Simulation summary

Mo3Si in Pm-3n, diffusion of interstitial sulfur by r2SCAN meta-GGA (remark: not checked against measurements) → migration barrier for 3D diffusion without ZPE correction 0.46 eV, zero-point-corrected energy barrier to three-dimensional migration 0.44 eV
w-GaN:Fe with Fe at 16.7% of cation sites, stress-free, one quasi-random Ga40Fe8N48 cell by HSE06 hybrid DFT (remark: not checked against measurements; an electronic state is unsure) → κ_⊥ (static, perpendicular to c, fixed strain) 9.95, static dielectric tensor component ε_33 at fixed strain 11.13
hydroxylated anatase TiO2(001), with 4.7 terminal OH per nm², N atom (bonded to 2 C and Si, and to Ti of the surface) of intact adsorbed SiMe2(NMe2)2, coverage 0.78 per nm² by r2SCAN+rVV10 (remark: the real surface's full reconstruction is left out; at best metastable, as a reacted form is lower) → r(N-C) 1.49 angstrom, r(N-Si) 1.83 angstrom, nitrogen–titanium bond distance to the surface 2.39 angstrom, z coordinate relative to the highest non-hydrogen atom of the slab without adsorbate 0.8 angstrom
C in Fd-3m, aluminum–carbon defect pair (Al_C–C_i), charge 0, spin 1/2, about C1 symmetry, nucleus: C with 4 C at 1.33 to 1.48 Å, part of the defect, 1.33 Å from the atom with the most spin by HSE06 hybrid DFT → smallest-magnitude principal value of the ¹³C hyperfine tensor -18.5 MHz, intermediate-magnitude principal value of the ¹³C hyperfine tensor -22.7 MHz, ¹³C hyperfine tensor eigenvalue with the largest absolute value -29.8 MHz, core polarisation term of the ¹³C isotropic HFCC 1.48 MHz